Simulation summary

- a Ga dangling bond (backed by three N) with Mg in place of the Ga near the interface of SiO2 on the polar faces of GaN, 0.6 Å into the GaN from interface 1, the Ga face, (0001), of GaN against SiO2: DFT-HSE06 (remark: one site in one model; a hybrid's energy for a metal is a doubtful reference; not checked against measurements) passivation reaction energy (negative if exothermic) exchanging atoms with hcp Mg and α-Ga (Fermi level at mid-gap of GaN) -0.57 eV